Simulation summary

When Cs4Cd2Se3S (space group Cm, No. 8) is calculated with DFT (PBEsol), the conduction-band effective mass is 0.26 mₑ.

When Mg6HfO8 (space group Fm-3m, No. 225) is calculated with hybrid DFT (HSE06), the conduction-band effective mass is 0.37 mₑ.

When PbCdTe2 (space group P3m1, No. 156) is calculated with mTASK, the conduction-band effective mass is 0.39 mₑ.

When Sc2O2S (space group P-3m1, No. 164) is calculated with TASK, the conduction-band effective mass is 0.80 mₑ.

We ran r2SCAN+D3(BJ) on SrTeSO6 (space group R3, No. 146) and found that its conduction-band effective mass is 1.09 mₑ.

When HgBe4STe4 (space group R3m, No. 160) is calculated with SOGGA (remark: doubtful: the gap is so narrow that the bands may be inverted), the conduction-band effective mass is 0.48 mₑ.

When MgAl2Se4 (space group I-4) is calculated with DFT (r2SCAN), the conduction-band effective mass is 0.33 mₑ.

We ran optB88-vdW on CsSrH2F (space group P4/mmm, No. 123) and found that its conduction-band effective mass is 0.46 mₑ.

When Sn2Pb3GeTe6 (space group P1, No. 1) is calculated with DFT (r2SCAN) (remark: doubtful), the conduction-band effective mass is 0.20 mₑ.

When Cd2ZnSe2Te (space group P3m1, No. 156) is calculated with DFT (r2SCAN), the conduction-band effective mass is 0.10 mₑ.

When Li6Cl2I3Br (space group P1, No. 1) is calculated with DFT (PBEsol), the conduction-band effective mass is 0.40 mₑ.

We ran r2SCAN+D3(BJ) on Te4As3PSe2 (space group Cm) and found that its conduction-band effective mass is 0.12 mₑ.

When NiHgF6 (space group R-3) is calculated with TASK (remark: doubtful), the conduction-band effective mass is 4.56 mₑ.

When NaCd2ScSe3S (space group Cm) is calculated with r2SCAN+rVV10, the conduction-band effective mass is 0.32 mₑ.

When MgMoO4 (space group C2/c, No. 15) is calculated with DFT (PBEsol) (remark: doubtful), the conduction-band effective mass is 4.61 mₑ.

When Cs2Li4AsSb (space group Pmm2, No. 25) is calculated with DFT (PBEsol), the conduction-band effective mass is 0.22 mₑ.

We ran r2SCAN+D3(BJ) on Cs3BS2O (space group Pm, No. 6) and found that its conduction-band effective mass is 0.74 mₑ.

We ran DFT (PBEsol) on Sr2AuN (space group R3m, No. 160) (remark: doubtful) and found that its conduction-band effective mass is 0.21 mₑ.

We ran DFT (r2SCAN) on Sc4InN5 (space group Immm) and found that its conduction-band effective mass is 0.34 mₑ.

We ran DFT (PBEsol) on Na2PbSe2O8 (space group R-3m, No. 166) and found that its conduction-band effective mass is 0.57 mₑ.

When BaSrLaTaO6 (space group Cm) is calculated with DFT (PBEsol), the conduction-band effective mass is 0.88 mₑ.

When LaAlS2 (space group Pmn21, No. 31) is calculated with AM05 (remark: doubtful), the conduction-band effective mass is 0.95 mₑ.

When Ba3NAs (space group P63/mmc, No. 194) is calculated with optPBE-vdW, the conduction-band effective mass is 0.35 mₑ.

We ran DFT (PBEsol) on MgPb4TeS3Se (space group Cm, No. 8) and found that its conduction-band effective mass is 0.21 mₑ.

We ran HISS on ScIn3GaN5 (space group R3m, No. 160) and found that its conduction-band effective mass is 0.21 mₑ.

We ran DFT (LDA) on NaLiRb2S2 (space group C2) and found that its conduction-band effective mass is 0.27 mₑ.

We ran DFT (PBEsol) on InAl2P2As (space group P3m1) and found that its conduction-band effective mass is 0.34 mₑ.

We ran DFT (PBEsol) on RbAgSiF6 (space group P312, No. 149) and found that its conduction-band effective mass is 0.67 mₑ.

We ran DFT (r2SCAN) on Sr2HfZrO6 (space group Cm, No. 8) and found that its conduction-band effective mass is 0.49 mₑ.

We ran DFT (PBEsol) on SrMnF6 (space group R-3m, No. 166) and found that its conduction-band effective mass is 4.66 mₑ.

We ran DFT (r2SCAN) on CuYTe2 (space group I-42d) and found that its conduction-band effective mass is 1.42 mₑ.

We ran DFT (LDA) on SrCaSn3O8 (space group Cm, No. 8) and found that its conduction-band effective mass is 0.35 mₑ.